## TmVO4 (space group I41/amd), temperature: 300, grain: 20, mass of: Tm, mass: 60.4
Boltzmann equation in r2SCAN, with Tm's mass set to 60.4 results
off-diagonal share of the phonon thermal conductivity at 300 K from r2SCAN Boltzmann transport with one atomic species assigned a different mass: 6.05 %
r2SCAN BTE 4ph share of heat-carrying phonon scattering at T = 300 K with mass substitution on one element: 8.8 %
phonon mean free path at 50% cumulative lattice thermal conductivity at 300 K (BTE, r2SCAN, one element's mass changed): 20.0 nm
κ_ph,a (300 K, r2SCAN BTE, modified mass for one atomic species): 8.38 W m-1 K-1
phonon thermal conductivity along the b axis at T = 300 K from r²SCAN Boltzmann transport calculations with the mass of one atomic species modified: 8.38 W m-1 K-1
κ_ph ∥ c (300 K, phonon BTE, DFT-r2SCAN, modified mass for one element): 12.24 W m-1 K-1

## CdBeS2 (space group I-42d), temperature: 300, mass of: Cd, mass: 200.6
Boltzmann equation in r2SCAN, with Cd's mass set to 200.6 results
off-diagonal share of the phonon thermal conductivity at 300 K from r2SCAN Boltzmann transport with one atomic species assigned a different mass: 1.81 %
r2SCAN BTE 4ph share of heat-carrying phonon scattering at T = 300 K with mass substitution on one element: 9.6 %
phonon mean free path at 50% cumulative lattice thermal conductivity at 300 K (BTE, r2SCAN, one element's mass changed): 213.3 nm
κ_ph,a (300 K, r2SCAN BTE, modified mass for one atomic species): 8.19 W m-1 K-1
phonon thermal conductivity along the b axis at T = 300 K from r²SCAN Boltzmann transport calculations with the mass of one atomic species modified: 8.19 W m-1 K-1
κ_ph ∥ c (300 K, phonon BTE, DFT-r2SCAN, modified mass for one element): 5.86 W m-1 K-1

## stannite-type CuZn2GaS4, temperature: 300, grain: 20, mass of: S, mass: 79.0
Boltzmann equation in r2SCAN, with S's mass set to 79 results
off-diagonal share of the phonon thermal conductivity at 300 K from r2SCAN Boltzmann transport with one atomic species assigned a different mass: 1.80 %
r2SCAN BTE 4ph share of heat-carrying phonon scattering at T = 300 K with mass substitution on one element: 10.7 %
phonon mean free path at 50% cumulative lattice thermal conductivity at 300 K (BTE, r2SCAN, one element's mass changed): 138.8 nm
κ_ph,a (300 K, r2SCAN BTE, modified mass for one atomic species): 11.20 W m-1 K-1
phonon thermal conductivity along the b axis at T = 300 K from r²SCAN Boltzmann transport calculations with the mass of one atomic species modified: 11.20 W m-1 K-1
κ_ph ∥ c (300 K, phonon BTE, DFT-r2SCAN, modified mass for one element): 12.04 W m-1 K-1

## LiAlTe2 (space group I-42d), temperature: 300, mass of: Li, mass: 63.5
Boltzmann equation in r2SCAN+rVV10, with Li's mass set to 63.5 results
off-diagonal share of the phonon thermal conductivity at 300 K from r2SCAN Boltzmann transport with one atomic species assigned a different mass: 2.18 %
r2SCAN BTE 4ph share of heat-carrying phonon scattering at T = 300 K with mass substitution on one element: 14.4 %
phonon mean free path at 50% cumulative lattice thermal conductivity at 300 K (BTE, r2SCAN, one element's mass changed): 79.5 nm
κ_ph,a (300 K, r2SCAN BTE, modified mass for one atomic species): 3.45 W m-1 K-1
phonon thermal conductivity along the b axis at T = 300 K from r²SCAN Boltzmann transport calculations with the mass of one atomic species modified: 3.45 W m-1 K-1
κ_ph ∥ c (300 K, phonon BTE, DFT-r2SCAN, modified mass for one element): 4.12 W m-1 K-1

## Ga6MoO12 (space group R-3), temperature: 300, mass of: Ga, mass: 27.0
Boltzmann equation in r2SCAN, with Ga's mass set to 27 results
off-diagonal share of the phonon thermal conductivity at 300 K from r2SCAN Boltzmann transport with one atomic species assigned a different mass: 38.52 %
r2SCAN BTE 4ph share of heat-carrying phonon scattering at T = 300 K with mass substitution on one element: 6.3 %
phonon mean free path at 50% cumulative lattice thermal conductivity at 300 K (BTE, r2SCAN, one element's mass changed): 12.3 nm
κ_ph,a (300 K, r2SCAN BTE, modified mass for one atomic species): 3.55 W m-1 K-1
phonon thermal conductivity along the b axis at T = 300 K from r²SCAN Boltzmann transport calculations with the mass of one atomic species modified: 3.55 W m-1 K-1
κ_ph ∥ c (300 K, phonon BTE, DFT-r2SCAN, modified mass for one element): 3.99 W m-1 K-1

## Zn3BeS4 (space group I-42m), temperature: 300, mass of: Be, mass: 65.4
Boltzmann equation in r2SCAN, with Be's mass set to 65.4 results
off-diagonal share of the phonon thermal conductivity at 300 K from r2SCAN Boltzmann transport with one atomic species assigned a different mass: 0.66 %
r2SCAN BTE 4ph share of heat-carrying phonon scattering at T = 300 K with mass substitution on one element: 11.8 %
phonon mean free path at 50% cumulative lattice thermal conductivity at 300 K (BTE, r2SCAN, one element's mass changed): 280.1 nm
κ_ph,a (300 K, r2SCAN BTE, modified mass for one atomic species): 27.01 W m-1 K-1
phonon thermal conductivity along the b axis at T = 300 K from r²SCAN Boltzmann transport calculations with the mass of one atomic species modified: 27.01 W m-1 K-1
κ_ph ∥ c (300 K, phonon BTE, DFT-r2SCAN, modified mass for one element): 28.02 W m-1 K-1

## double perovskite Ca3WO6, temperature: 300, mass of: W, mass: 96.0
Boltzmann equation in r2SCAN, with W's mass set to 96 results
off-diagonal share of the phonon thermal conductivity at 300 K from r2SCAN Boltzmann transport with one atomic species assigned a different mass: 27.34 %
r2SCAN BTE 4ph share of heat-carrying phonon scattering at T = 300 K with mass substitution on one element: 22.1 %
phonon mean free path at 50% cumulative lattice thermal conductivity at 300 K (BTE, r2SCAN, one element's mass changed): 12.1 nm
κ_ph,a (300 K, r2SCAN BTE, modified mass for one atomic species): 2.26 W m-1 K-1
phonon thermal conductivity along the b axis at T = 300 K from r²SCAN Boltzmann transport calculations with the mass of one atomic species modified: 2.60 W m-1 K-1
κ_ph ∥ c (300 K, phonon BTE, DFT-r2SCAN, modified mass for one element): 2.38 W m-1 K-1

## spinel MgRh2O4 (space group Fd-3m), temperature: 300, mass of: Mg, mass: 112.4
Boltzmann equation in r2SCAN, with Mg's mass set to 112.4 results
off-diagonal share of the phonon thermal conductivity at 300 K from r2SCAN Boltzmann transport with one atomic species assigned a different mass: 1.00 %
r2SCAN BTE 4ph share of heat-carrying phonon scattering at T = 300 K with mass substitution on one element: 4.0 %
phonon mean free path at 50% cumulative lattice thermal conductivity at 300 K (BTE, r2SCAN, one element's mass changed): 118.7 nm
κ_ph,a (300 K, r2SCAN BTE, modified mass for one atomic species): 40.51 W m-1 K-1
phonon thermal conductivity along the b axis at T = 300 K from r²SCAN Boltzmann transport calculations with the mass of one atomic species modified: 40.51 W m-1 K-1
κ_ph ∥ c (300 K, phonon BTE, DFT-r2SCAN, modified mass for one element): 40.51 W m-1 K-1

## MgZnO2 (space group Pna21), temperature: 300, grain: 20, mass of: Mg, mass: 65.4
Boltzmann equation in r2SCAN, with Mg's mass set to 65.4 results
off-diagonal share of the phonon thermal conductivity at 300 K from r2SCAN Boltzmann transport with one atomic species assigned a different mass: 0.91 %
r2SCAN BTE 4ph share of heat-carrying phonon scattering at T = 300 K with mass substitution on one element: 8.1 %
phonon mean free path at 50% cumulative lattice thermal conductivity at 300 K (BTE, r2SCAN, one element's mass changed): 123.1 nm
κ_ph,a (300 K, r2SCAN BTE, modified mass for one atomic species): 41.28 W m-1 K-1
phonon thermal conductivity along the b axis at T = 300 K from r²SCAN Boltzmann transport calculations with the mass of one atomic species modified: 40.02 W m-1 K-1
κ_ph ∥ c (300 K, phonon BTE, DFT-r2SCAN, modified mass for one element): 44.95 W m-1 K-1

## BaTe2 (space group I4/mcm), temperature: 300, mass of: Ba, mass: 40.0
Boltzmann equation in r2SCAN, with Ba's mass set to 40 results
off-diagonal share of the phonon thermal conductivity at 300 K from r2SCAN Boltzmann transport with one atomic species assigned a different mass: 4.00 %
r2SCAN BTE 4ph share of heat-carrying phonon scattering at T = 300 K with mass substitution on one element: 16.0 %
phonon mean free path at 50% cumulative lattice thermal conductivity at 300 K (BTE, r2SCAN, one element's mass changed): 14.3 nm
κ_ph,a (300 K, r2SCAN BTE, modified mass for one atomic species): 1.80 W m-1 K-1
phonon thermal conductivity along the b axis at T = 300 K from r²SCAN Boltzmann transport calculations with the mass of one atomic species modified: 1.80 W m-1 K-1
κ_ph ∥ c (300 K, phonon BTE, DFT-r2SCAN, modified mass for one element): 1.74 W m-1 K-1

## RbCu2TaTe4 (space group Ama2), temperature: 300, mass of: Rb, mass: 10.0
Boltzmann equation in r2SCAN, with Rb's mass set to 10 results
off-diagonal share of the phonon thermal conductivity at 300 K from r2SCAN Boltzmann transport with one atomic species assigned a different mass: 13.92 %
r2SCAN BTE 4ph share of heat-carrying phonon scattering at T = 300 K with mass substitution on one element: 28.5 %
phonon mean free path at 50% cumulative lattice thermal conductivity at 300 K (BTE, r2SCAN, one element's mass changed): 10.8 nm
κ_ph,a (300 K, r2SCAN BTE, modified mass for one atomic species): 0.50 W m-1 K-1
phonon thermal conductivity along the b axis at T = 300 K from r²SCAN Boltzmann transport calculations with the mass of one atomic species modified: 0.20 W m-1 K-1
κ_ph ∥ c (300 K, phonon BTE, DFT-r2SCAN, modified mass for one element): 0.86 W m-1 K-1

## Cu2BeSiTe4 (space group I-42m), temperature: 300, mass of: Be, mass: 112.4
Boltzmann equation in r2SCAN+rVV10, with Be's mass set to 112.4 results
off-diagonal share of the phonon thermal conductivity at 300 K from r2SCAN Boltzmann transport with one atomic species assigned a different mass: 0.99 %
r2SCAN BTE 4ph share of heat-carrying phonon scattering at T = 300 K with mass substitution on one element: 11.9 %
phonon mean free path at 50% cumulative lattice thermal conductivity at 300 K (BTE, r2SCAN, one element's mass changed): 133.5 nm
κ_ph,a (300 K, r2SCAN BTE, modified mass for one atomic species): 10.50 W m-1 K-1
phonon thermal conductivity along the b axis at T = 300 K from r²SCAN Boltzmann transport calculations with the mass of one atomic species modified: 10.50 W m-1 K-1
κ_ph ∥ c (300 K, phonon BTE, DFT-r2SCAN, modified mass for one element): 9.06 W m-1 K-1

## Cu2CdSnSeS3 (space group Cm), temperature: 300, mass of: Sn, mass: 72.6
Boltzmann equation in r2SCAN, with Sn's mass set to 72.6 results
off-diagonal share of the phonon thermal conductivity at 300 K from r2SCAN Boltzmann transport with one atomic species assigned a different mass: 2.19 %
r2SCAN BTE 4ph share of heat-carrying phonon scattering at T = 300 K with mass substitution on one element: 18.5 %
phonon mean free path at 50% cumulative lattice thermal conductivity at 300 K (BTE, r2SCAN, one element's mass changed): 159.5 nm
κ_ph,a (300 K, r2SCAN BTE, modified mass for one atomic species): 5.21 W m-1 K-1
phonon thermal conductivity along the b axis at T = 300 K from r²SCAN Boltzmann transport calculations with the mass of one atomic species modified: 4.35 W m-1 K-1
κ_ph ∥ c (300 K, phonon BTE, DFT-r2SCAN, modified mass for one element): 4.34 W m-1 K-1

## Ga2Ge2S5 (space group Pna21), temperature: 300, mass of: Ge, mass: 118.7
Boltzmann equation in r2SCAN, with Ge's mass set to 118.7 results
off-diagonal share of the phonon thermal conductivity at 300 K from r2SCAN Boltzmann transport with one atomic species assigned a different mass: 5.01 %
r2SCAN BTE 4ph share of heat-carrying phonon scattering at T = 300 K with mass substitution on one element: 4.6 %
phonon mean free path at 50% cumulative lattice thermal conductivity at 300 K (BTE, r2SCAN, one element's mass changed): 86.8 nm
κ_ph,a (300 K, r2SCAN BTE, modified mass for one atomic species): 3.12 W m-1 K-1
phonon thermal conductivity along the b axis at T = 300 K from r²SCAN Boltzmann transport calculations with the mass of one atomic species modified: 2.78 W m-1 K-1
κ_ph ∥ c (300 K, phonon BTE, DFT-r2SCAN, modified mass for one element): 2.16 W m-1 K-1

## MgSiAsP (space group Cc), temperature: 300, mass of: As, mass: 31.0
Boltzmann equation in r2SCAN, with As's mass set to 31 results
off-diagonal share of the phonon thermal conductivity at 300 K from r2SCAN Boltzmann transport with one atomic species assigned a different mass: 0.76 %
r2SCAN BTE 4ph share of heat-carrying phonon scattering at T = 300 K with mass substitution on one element: 6.6 %
phonon mean free path at 50% cumulative lattice thermal conductivity at 300 K (BTE, r2SCAN, one element's mass changed): 186.8 nm
κ_ph,a (300 K, r2SCAN BTE, modified mass for one atomic species): 22.68 W m-1 K-1
phonon thermal conductivity along the b axis at T = 300 K from r²SCAN Boltzmann transport calculations with the mass of one atomic species modified: 22.27 W m-1 K-1
κ_ph ∥ c (300 K, phonon BTE, DFT-r2SCAN, modified mass for one element): 23.35 W m-1 K-1

## BiScS3 (space group Pnma), temperature: 300, mass of: Sc, mass: 118.0
Boltzmann equation in r2SCAN+rVV10, with Sc's mass set to 118 results
off-diagonal share of the phonon thermal conductivity at 300 K from r2SCAN Boltzmann transport with one atomic species assigned a different mass: 7.16 %
r2SCAN BTE 4ph share of heat-carrying phonon scattering at T = 300 K with mass substitution on one element: 9.2 %
phonon mean free path at 50% cumulative lattice thermal conductivity at 300 K (BTE, r2SCAN, one element's mass changed): 32.9 nm
κ_ph,a (300 K, r2SCAN BTE, modified mass for one atomic species): 1.49 W m-1 K-1
phonon thermal conductivity along the b axis at T = 300 K from r²SCAN Boltzmann transport calculations with the mass of one atomic species modified: 4.02 W m-1 K-1
κ_ph ∥ c (300 K, phonon BTE, DFT-r2SCAN, modified mass for one element): 1.14 W m-1 K-1

## CdBe4Te5 (space group I-4m2), temperature: 300, mass of: Cd, mass: 9.0
Boltzmann equation in r2SCAN+rVV10, with Cd's mass set to 9 results
off-diagonal share of the phonon thermal conductivity at 300 K from r2SCAN Boltzmann transport with one atomic species assigned a different mass: 0.53 %
r2SCAN BTE 4ph share of heat-carrying phonon scattering at T = 300 K with mass substitution on one element: 10.1 %
phonon mean free path at 50% cumulative lattice thermal conductivity at 300 K (BTE, r2SCAN, one element's mass changed): 82.0 nm
κ_ph,a (300 K, r2SCAN BTE, modified mass for one atomic species): 26.37 W m-1 K-1
phonon thermal conductivity along the b axis at T = 300 K from r²SCAN Boltzmann transport calculations with the mass of one atomic species modified: 26.37 W m-1 K-1
κ_ph ∥ c (300 K, phonon BTE, DFT-r2SCAN, modified mass for one element): 12.10 W m-1 K-1

## Ag2In2Te3S (space group C2), temperature: 300, mass of: Ag, mass: 63.5
Boltzmann equation in r2SCAN+rVV10, with Ag's mass set to 63.5 results
off-diagonal share of the phonon thermal conductivity at 300 K from r2SCAN Boltzmann transport with one atomic species assigned a different mass: 10.16 %
r2SCAN BTE 4ph share of heat-carrying phonon scattering at T = 300 K with mass substitution on one element: 29.7 %
phonon mean free path at 50% cumulative lattice thermal conductivity at 300 K (BTE, r2SCAN, one element's mass changed): 21.5 nm
κ_ph,a (300 K, r2SCAN BTE, modified mass for one atomic species): 1.05 W m-1 K-1
phonon thermal conductivity along the b axis at T = 300 K from r²SCAN Boltzmann transport calculations with the mass of one atomic species modified: 1.11 W m-1 K-1
κ_ph ∥ c (300 K, phonon BTE, DFT-r2SCAN, modified mass for one element): 0.95 W m-1 K-1

## CaLaMgTaO6 (space group Pc), temperature: 300, mass of: La, mass: 40.1
Boltzmann equation in r2SCAN, with La's mass set to 40.1 results
off-diagonal share of the phonon thermal conductivity at 300 K from r2SCAN Boltzmann transport with one atomic species assigned a different mass: 14.54 %
r2SCAN BTE 4ph share of heat-carrying phonon scattering at T = 300 K with mass substitution on one element: 7.1 %
phonon mean free path at 50% cumulative lattice thermal conductivity at 300 K (BTE, r2SCAN, one element's mass changed): 41.9 nm
κ_ph,a (300 K, r2SCAN BTE, modified mass for one atomic species): 4.27 W m-1 K-1
phonon thermal conductivity along the b axis at T = 300 K from r²SCAN Boltzmann transport calculations with the mass of one atomic species modified: 3.78 W m-1 K-1
κ_ph ∥ c (300 K, phonon BTE, DFT-r2SCAN, modified mass for one element): 4.17 W m-1 K-1

## ZnIn2SnP4 (space group I-42m), temperature: 300, mass of: P, mass: 74.9
Boltzmann equation in r2SCAN+rVV10, with P's mass set to 74.9 results
off-diagonal share of the phonon thermal conductivity at 300 K from r2SCAN Boltzmann transport with one atomic species assigned a different mass: 0.67 %
r2SCAN BTE 4ph share of heat-carrying phonon scattering at T = 300 K with mass substitution on one element: 10.5 %
phonon mean free path at 50% cumulative lattice thermal conductivity at 300 K (BTE, r2SCAN, one element's mass changed): 335.5 nm
κ_ph,a (300 K, r2SCAN BTE, modified mass for one atomic species): 22.13 W m-1 K-1
phonon thermal conductivity along the b axis at T = 300 K from r²SCAN Boltzmann transport calculations with the mass of one atomic species modified: 22.13 W m-1 K-1
κ_ph ∥ c (300 K, phonon BTE, DFT-r2SCAN, modified mass for one element): 22.26 W m-1 K-1

## OsSn (space group P213), temperature: 300, mass of: Sn, mass: 72.6
Boltzmann equation in r2SCAN, with Sn's mass set to 72.6 results
off-diagonal share of the phonon thermal conductivity at 300 K from r2SCAN Boltzmann transport with one atomic species assigned a different mass: 2.84 %
r2SCAN BTE 4ph share of heat-carrying phonon scattering at T = 300 K with mass substitution on one element: 4.6 %
phonon mean free path at 50% cumulative lattice thermal conductivity at 300 K (BTE, r2SCAN, one element's mass changed): 29.3 nm
κ_ph,a (300 K, r2SCAN BTE, modified mass for one atomic species): 3.86 W m-1 K-1
phonon thermal conductivity along the b axis at T = 300 K from r²SCAN Boltzmann transport calculations with the mass of one atomic species modified: 3.86 W m-1 K-1
κ_ph ∥ c (300 K, phonon BTE, DFT-r2SCAN, modified mass for one element): 3.86 W m-1 K-1

## B3 MgSe, temperature: 300, mass of: Mg, mass: 112.4
Boltzmann equation in r2SCAN+rVV10, with Mg's mass set to 112.4 results
off-diagonal share of the phonon thermal conductivity at 300 K from r2SCAN Boltzmann transport with one atomic species assigned a different mass: 1.00 %
r2SCAN BTE 4ph share of heat-carrying phonon scattering at T = 300 K with mass substitution on one element: 13.0 %
phonon mean free path at 50% cumulative lattice thermal conductivity at 300 K (BTE, r2SCAN, one element's mass changed): 100.2 nm
κ_ph,a (300 K, r2SCAN BTE, modified mass for one atomic species): 13.80 W m-1 K-1
phonon thermal conductivity along the b axis at T = 300 K from r²SCAN Boltzmann transport calculations with the mass of one atomic species modified: 13.80 W m-1 K-1
κ_ph ∥ c (300 K, phonon BTE, DFT-r2SCAN, modified mass for one element): 13.80 W m-1 K-1

## CuCd2BS4 (space group I-4), temperature: 300, mass of: Cd, mass: 200.6
Boltzmann equation in r2SCAN, with Cd's mass set to 200.6 results
off-diagonal share of the phonon thermal conductivity at 300 K from r2SCAN Boltzmann transport with one atomic species assigned a different mass: 3.00 %
r2SCAN BTE 4ph share of heat-carrying phonon scattering at T = 300 K with mass substitution on one element: 11.0 %
phonon mean free path at 50% cumulative lattice thermal conductivity at 300 K (BTE, r2SCAN, one element's mass changed): 132.9 nm
κ_ph,a (300 K, r2SCAN BTE, modified mass for one atomic species): 3.77 W m-1 K-1
phonon thermal conductivity along the b axis at T = 300 K from r²SCAN Boltzmann transport calculations with the mass of one atomic species modified: 3.77 W m-1 K-1
κ_ph ∥ c (300 K, phonon BTE, DFT-r2SCAN, modified mass for one element): 2.65 W m-1 K-1

## Mg2Cd2Te3Se (space group C2), temperature: 300, mass of: Cd, mass: 24.3
Boltzmann equation in r2SCAN+rVV10, with Cd's mass set to 24.3 results
off-diagonal share of the phonon thermal conductivity at 300 K from r2SCAN Boltzmann transport with one atomic species assigned a different mass: 1.33 %
r2SCAN BTE 4ph share of heat-carrying phonon scattering at T = 300 K with mass substitution on one element: 18.9 %
phonon mean free path at 50% cumulative lattice thermal conductivity at 300 K (BTE, r2SCAN, one element's mass changed): 131.5 nm
κ_ph,a (300 K, r2SCAN BTE, modified mass for one atomic species): 6.78 W m-1 K-1
phonon thermal conductivity along the b axis at T = 300 K from r²SCAN Boltzmann transport calculations with the mass of one atomic species modified: 7.01 W m-1 K-1
κ_ph ∥ c (300 K, phonon BTE, DFT-r2SCAN, modified mass for one element): 6.50 W m-1 K-1

## AgCd2GaSe2S2 (space group Cm), temperature: 300, mass of: Ag, mass: 63.5
Boltzmann equation in r2SCAN+rVV10, with Ag's mass set to 63.5 results
off-diagonal share of the phonon thermal conductivity at 300 K from r2SCAN Boltzmann transport with one atomic species assigned a different mass: 9.88 %
r2SCAN BTE 4ph share of heat-carrying phonon scattering at T = 300 K with mass substitution on one element: 30.2 %
phonon mean free path at 50% cumulative lattice thermal conductivity at 300 K (BTE, r2SCAN, one element's mass changed): 14.3 nm
κ_ph,a (300 K, r2SCAN BTE, modified mass for one atomic species): 0.89 W m-1 K-1
phonon thermal conductivity along the b axis at T = 300 K from r²SCAN Boltzmann transport calculations with the mass of one atomic species modified: 1.38 W m-1 K-1
κ_ph ∥ c (300 K, phonon BTE, DFT-r2SCAN, modified mass for one element): 1.11 W m-1 K-1

## Mg3TeO6 (space group R-3), temperature: 300, mass of: Mg, mass: 164.9
Boltzmann equation in r2SCAN, with Mg's mass set to 164.9 results
off-diagonal share of the phonon thermal conductivity at 300 K from r2SCAN Boltzmann transport with one atomic species assigned a different mass: 5.00 %
r2SCAN BTE 4ph share of heat-carrying phonon scattering at T = 300 K with mass substitution on one element: 8.0 %
phonon mean free path at 50% cumulative lattice thermal conductivity at 300 K (BTE, r2SCAN, one element's mass changed): 85.5 nm
κ_ph,a (300 K, r2SCAN BTE, modified mass for one atomic species): 6.80 W m-1 K-1
phonon thermal conductivity along the b axis at T = 300 K from r²SCAN Boltzmann transport calculations with the mass of one atomic species modified: 6.80 W m-1 K-1
κ_ph ∥ c (300 K, phonon BTE, DFT-r2SCAN, modified mass for one element): 6.07 W m-1 K-1

## Cu2MgSnTe4 (space group I-42m), temperature: 300, mass of: Te, mass: 79.0
Boltzmann equation in r2SCAN, with Te's mass set to 79 results
off-diagonal share of the phonon thermal conductivity at 300 K from r2SCAN Boltzmann transport with one atomic species assigned a different mass: 1.40 %
r2SCAN BTE 4ph share of heat-carrying phonon scattering at T = 300 K with mass substitution on one element: 14.4 %
phonon mean free path at 50% cumulative lattice thermal conductivity at 300 K (BTE, r2SCAN, one element's mass changed): 173.6 nm
κ_ph,a (300 K, r2SCAN BTE, modified mass for one atomic species): 5.68 W m-1 K-1
phonon thermal conductivity along the b axis at T = 300 K from r²SCAN Boltzmann transport calculations with the mass of one atomic species modified: 5.68 W m-1 K-1
κ_ph ∥ c (300 K, phonon BTE, DFT-r2SCAN, modified mass for one element): 5.06 W m-1 K-1

## ZrOTe (space group P4/nmm), temperature: 300, mass of: O, mass: 128.0
Boltzmann equation in r2SCAN+rVV10, with O's mass set to 128 results
off-diagonal share of the phonon thermal conductivity at 300 K from r2SCAN Boltzmann transport with one atomic species assigned a different mass: 1.50 %
r2SCAN BTE 4ph share of heat-carrying phonon scattering at T = 300 K with mass substitution on one element: 3.5 %
phonon mean free path at 50% cumulative lattice thermal conductivity at 300 K (BTE, r2SCAN, one element's mass changed): 59.3 nm
κ_ph,a (300 K, r2SCAN BTE, modified mass for one atomic species): 10.67 W m-1 K-1
phonon thermal conductivity along the b axis at T = 300 K from r²SCAN Boltzmann transport calculations with the mass of one atomic species modified: 10.67 W m-1 K-1
κ_ph ∥ c (300 K, phonon BTE, DFT-r2SCAN, modified mass for one element): 1.86 W m-1 K-1

## Zn2SeS (space group P-4m2), temperature: 300, mass of: Zn, mass: 24.3
Boltzmann equation in r2SCAN, with Zn's mass set to 24.3 results
off-diagonal share of the phonon thermal conductivity at 300 K from r2SCAN Boltzmann transport with one atomic species assigned a different mass: 0.31 %
r2SCAN BTE 4ph share of heat-carrying phonon scattering at T = 300 K with mass substitution on one element: 11.4 %
phonon mean free path at 50% cumulative lattice thermal conductivity at 300 K (BTE, r2SCAN, one element's mass changed): 141.3 nm
κ_ph,a (300 K, r2SCAN BTE, modified mass for one atomic species): 25.51 W m-1 K-1
phonon thermal conductivity along the b axis at T = 300 K from r²SCAN Boltzmann transport calculations with the mass of one atomic species modified: 25.51 W m-1 K-1
κ_ph ∥ c (300 K, phonon BTE, DFT-r2SCAN, modified mass for one element): 21.42 W m-1 K-1

## AgAlTe2 (space group I-42d), temperature: 300, mass of: Ag, mass: 63.5
Boltzmann equation in r2SCAN+rVV10, with Ag's mass set to 63.5 results
off-diagonal share of the phonon thermal conductivity at 300 K from r2SCAN Boltzmann transport with one atomic species assigned a different mass: 4.12 %
r2SCAN BTE 4ph share of heat-carrying phonon scattering at T = 300 K with mass substitution on one element: 29.5 %
phonon mean free path at 50% cumulative lattice thermal conductivity at 300 K (BTE, r2SCAN, one element's mass changed): 36.0 nm
κ_ph,a (300 K, r2SCAN BTE, modified mass for one atomic species): 2.29 W m-1 K-1
phonon thermal conductivity along the b axis at T = 300 K from r²SCAN Boltzmann transport calculations with the mass of one atomic species modified: 2.29 W m-1 K-1
κ_ph ∥ c (300 K, phonon BTE, DFT-r2SCAN, modified mass for one element): 2.02 W m-1 K-1

## CuGaSnS4 (space group I-4), temperature: 300, mass of: Sn, mass: 70.0
Boltzmann equation in r2SCAN, with Sn's mass set to 70 results
off-diagonal share of the phonon thermal conductivity at 300 K from r2SCAN Boltzmann transport with one atomic species assigned a different mass: 0.78 %
r2SCAN BTE 4ph share of heat-carrying phonon scattering at T = 300 K with mass substitution on one element: 16.3 %
phonon mean free path at 50% cumulative lattice thermal conductivity at 300 K (BTE, r2SCAN, one element's mass changed): 143.4 nm
κ_ph,a (300 K, r2SCAN BTE, modified mass for one atomic species): 8.65 W m-1 K-1
phonon thermal conductivity along the b axis at T = 300 K from r²SCAN Boltzmann transport calculations with the mass of one atomic species modified: 8.65 W m-1 K-1
κ_ph ∥ c (300 K, phonon BTE, DFT-r2SCAN, modified mass for one element): 11.58 W m-1 K-1

## Na4GeO4 (space group P-1), temperature: 300, grain: 20, mass of: Na, mass: 133.0
Boltzmann equation in r2SCAN, with Na's mass set to 133 results
off-diagonal share of the phonon thermal conductivity at 300 K from r2SCAN Boltzmann transport with one atomic species assigned a different mass: 12.13 %
r2SCAN BTE 4ph share of heat-carrying phonon scattering at T = 300 K with mass substitution on one element: 10.4 %
phonon mean free path at 50% cumulative lattice thermal conductivity at 300 K (BTE, r2SCAN, one element's mass changed): 28.8 nm
κ_ph,a (300 K, r2SCAN BTE, modified mass for one atomic species): 1.99 W m-1 K-1
phonon thermal conductivity along the b axis at T = 300 K from r²SCAN Boltzmann transport calculations with the mass of one atomic species modified: 2.06 W m-1 K-1
κ_ph ∥ c (300 K, phonon BTE, DFT-r2SCAN, modified mass for one element): 2.04 W m-1 K-1